Q: What does SOGGA11 give for trigonal Cu<sub>2</sub>GeZn<sub>2</sub> [P-3m1, no. 164]?
A: The electronic DOS in a window of about ±0.4 eV centered on the Fermi energy is 0.234 states/eV per atom.

Q: What does OFR2 give for hexagonal AuBiSr [P6<sub>3</sub>mc, no. 186]?
A: The calculated bandgap is 0.00 eV.

Task: estimate the HSE12s result for rhombohedral InScTe<sub>2</sub> [R3m, no. 160].
Answer: calculated bandgap 0.00 eV

Q: What does PBEsol give for rhombohedral N<sub>4</sub>NbSc<sub>2</sub>Ta [R3m, no. 160] (1:1 superlattice)?
A: The electronic DOS in a window of about ±0.4 eV centered on the Fermi energy is 0.100 states/eV per atom.